First-principles data

[r2SCAN] Au36Cs35 (space group Pmm2, #25): volume per atom = 39.8 Å³/atom
[r2SCAN] PdMn2 (space group Cmmm, #65): bulk modulus B = 117 GPa
[r2SCAN] Mo3AlN5 (space group C2/m, #12) (remark: the magnetic order is undecided): magnetic moment per atom = 0.00 Bohr magnetons per atom
[r²SCAN+U] PtNiGeO5 (space group Cc, #9): volume per atom = 10.3 Å³/atom